Calculated properties

Si(110), with one H on each top Si atom, then modified (added HF: 4.8 per nm²), recoil ejection of F from the surface, kick along the outward normal to the F atom, which has 1 F-Si bond to the surface and is outermost, 1.25 nm² cell at 0 K, one trajectory after a recoil of 8.576 eV by r²SCAN molecular dynamics => force on fluorine directed back towards the surface at 6 fs 4.47 eV/Å, force on fluorine directed back towards the surface at 13.03 fs 3.58 eV/Å, force on fluorine directed back towards the surface at 20.03 fs 2.61 eV/Å, force on fluorine directed back towards the surface at 30.53 fs 1.34 eV/Å, force on fluorine directed back towards the surface at 41.03 fs 0.78 eV/Å, force on fluorine directed back towards the surface at 54.53 fs 0.46 eV/Å